DFT results

cubic MgZn₃Se₄ [P-43m, No. 215], N in an interstitial position, ordered alloy by r2SCAN with HSE06 band edges (remark: a lower state may be missing; such peaks were too low in GaN) → emission peak if radiative (hole capture at charge -1) 0.86 eV
InAlP2 [P-4m2], Re on In's site by r2SCAN with HSE06 band edges (remark: such peaks were too low in GaN) → emission peak if radiative (electron capture at charge +1) 1.30 eV
zircon-type ZrSiO₄, substitutional Ca impurity at the Zr site by r2SCAN with HSE06 band edges + a polaron self-interaction correction (remark: a charge may not be stable; such peaks were too low in GaN) → emission peak if radiative (electron capture at charge -1) 3.98 eV
ZnTe, substitutional Nb impurity at the Zn site by r2SCAN+rVV10 with HSE06 band edges (remark: such peaks were too low in GaN) → emission peak if radiative (hole capture at charge 0) 1.17 eV
orthorhombic MgZnO₂ [Pmc2₁, No. 26], substitutional Be impurity at the Zn site, ordered alloy by r2SCAN with HSE06 band edges + a polaron self-interaction correction (remark: such peaks were too low in GaN) → emission peak if radiative (electron capture at charge +1) 2.13 eV